Simulation summary

At the DFT-HSE06 level, an aluminum substitutional on germanium (Al<sub>Ge</sub>) in Cu<sub>2</sub>GeSe<sub>3</sub> (P31m) (1/6 substitution) shows a substitution energy E<sub>sub</sub> of -2.3 eV.
At the DFT-r2SCAN level, the (100) Sr<sub>3</sub>AsBi surface (Pmmn) (t<sub>film</sub> = 4.8 Å) shows an EA of 2.6 eV.
At the DFT-r2SCAN level, In substituting for Ge in SnGe2SiO8 (P2/m) (1 in 8) shows an a of 4.447 Å, a b-axis lattice constant of 2.939 Å, a c-axis length of 9.015 Å, an average bond length at the dopant site (6 nearest neighbors) of 2.092 Å and a relative change in volume per atom of 2.520 %.
At the PBEsol+SOC level, the gadolinium palladium gallium silicide GdPd<sub>2</sub>Ga<sub>2</sub>Si (Cmmm) shows a near-Fermi-level density of states (DOS, window half-width ≈ 0.4 eV) of 0.471 states/eV per atom, a largest on-site spin moment of 6.740 μB, a maximum on-site orbital magnetic moment (absolute value) of 0.062 μB and an energy of mixing ΔE<sub>mix</sub> (reference states: GdPd<sub>2</sub>Ga<sub>3</sub> and GdPd<sub>2</sub>Si<sub>3</sub>, both in space group P6/mmm) of -21.58 meV/atom.
According to DFT-r2SCAN, the (10-10) intermetallic MgScCu<sub>2</sub> surface (P6<sub>3</sub>/mmc) (t<sub>film</sub> = 3.8 Å) has a near-Fermi-level density of states (DOS, window half-width ≈ 0.2 eV) of 0.693 states/eV per atom.
According to DFT-r2SCAN, a neutral Sb interstitial in Y6Bi2Sb3Te (C2/m) (36-atom cell) has a displacement d<sub>max</sub> of the most displaced host atom of 1.184 Å.
At the DFT-r2SCAN level, the (010) Si<sub>2</sub>CGe surface (C2/m) (t<sub>film</sub> = 5.3 Å) shows a near-Fermi-level density of states (DOS, window half-width ≈ 0.2 eV) of 0.273 states/eV per atom.
At the DFT-PBEsol level, a sheet of Hf4TiSSe9 shows a calculated maximum bandgap in the neighbourhood of the Fermi energy of 0.235 eV and a calculated ε(lowest unoccupied) − ε(highest occupied) of 0.235 eV.
According to DFT-r2SCAN, a (010)-oriented slab of intermetallic AuAg<sub>4</sub>Sn (about 9 Å thick, orientation given in the ordered crystal's axes, with antimony in place of the outermost tin) has a vacuum work function of 4.4 eV.
At the DFT-PBEsol level, intermetallic YCu<sub>2</sub>Zn (Pnma) shows a calculated E<sub>gap</sub> of 0.0 eV.
According to PET-OMat-S (machine-learned potential), ordered Pt<sub>5</sub>In<sub>0.5</sub>Ga<sub>2.5</sub> (P2/m) has an incompressibility of 169 GPa.
According to r²SCAN+rVV10+SOC, a neutral zirconium-site vacancy (V<sub>Zr</sub>) (15-fold site) in intermetallic Zr<sub>3</sub>Pd<sub>2</sub>Zn<sub>7</sub> (C2/m) (relative to the pure elements, supercell of 36 atoms) (remark: doubtful: it includes the strain energy of another functional's geometry) has a defect formation enthalpy ΔH<sub>f</sub> of 1.6 eV.
According to vdW-DF, the magnesium aluminum titanium oxide MgAl<sub>2</sub>TiO<sub>6</sub> (R3) has a calculated maximum bandgap in the neighbourhood of the Fermi energy of 3.533 eV and a calculated ε(lowest unoccupied) − ε(highest occupied) of 3.533 eV.
At the r²SCAN+D3(BJ) level, a tetragonal Ag₂CuSe₄Sn(100) slab (I4̄) (d_slab = 14.7 Å) shows a near-Fermi-level density of states (DOS, window half-width ≈ 0.2 eV) of 0.540 states/eV per atom.
According to HISS, the (10-11) surface of Zr6Mn7 (R-3m) (12.5 Å film) has a calculated E<sub>gap</sub> of 0.0 eV.
According to HISS, the (010) ordered Ga<sub>1.5</sub>Al<sub>0.5</sub>Se<sub>0.5</sub>Te<sub>2.5</sub> surface (Cm) (t<sub>film</sub> = 8.3 Å) has a valence band maximum below the vacuum level of 6.1 eV.